crystal	space group	system	theory	remark	E_f [eV per atom]
SnGeSTe	Pm	sheet, 1 layer	r2SCAN+rVV10	-	-0.18
Al3B2N4P	Imm2	-	DFT-PBEsol	-	-0.91
Au2MnMg	P4/mmm	-	BLYP	doubtful: it includes the strain energy of another functional's geometry	-0.34
RuTiO4	P2_1/c	-	DFT-PBEsol	-	-2.09
Ru5TaTi4	P4/mmm	-	AM05	doubtful: it includes the strain energy of another functional's geometry	-0.67
CuSmSi	P6_3/mmc	-	DFT-PBEsol	-	-0.52
TiMo2S3Se3	Cm	-	rMS-RPBEl	doubtful: it includes the strain energy of another functional's geometry	-0.73
SnGe2	C2/m	-	PET-MAD-S 1.6 (machine-learned potential)	-	0.04
SnMg4Se2STe2	Pm	-	SevenNet-0 (machine-learned potential)	-	-0.91
Mg2B	P-3m1	-	rSCAN	doubtful: it includes the strain energy of another functional's geometry	-0.07
Ni2Fe7	P-3m1	-	r2SCAN-L	doubtful: it includes the strain energy of another functional's geometry	0.00
TiNb3Mo2Al4	P1	-	PET-OMAD-S (machine-learned potential)	-	-0.21